r2SCAN meta-GGA predicts that an O atom (bonded to 3 Ga at 1.90 to 1.92 Å) in amorphous GaZnO_x (Ga/Zn = 2/1) (defect-free, quenched sample 7) (remark: such values missed their lab check; a learned potential made the glass) has a quadrupole coupling C_Q of ¹⁷O of 6.31 MHz and a field-gradient asymmetry η of 0.11.
r2SCAN meta-GGA predicts that an O atom (bonded to 3 In and 1 Ga at 1.84 to 2.34 Å) in amorphous InGaO_x (In/Ga = 2/1) (defect-free, quenched sample 6) (remark: such values missed their lab check; a learned potential made the glass) has a quadrupole coupling C_Q of ¹⁷O of -2.90 MHz and a field-gradient asymmetry η of 0.77.